DFT results

compound; space group; method; formation energy [eV/atom]
cubic PtRb2; No. 225; PET-MAD-S 1.6+D3(BJ) (machine-learned potential); 0.02
hexagonal NaCsTe; No. 187; PET-OMAD-S (machine-learned potential); -0.94
CdLaAuGa; F-43m; SCAN; -0.64
orthorhombic CoNb2Si2; No. 71; PBEsol; -0.77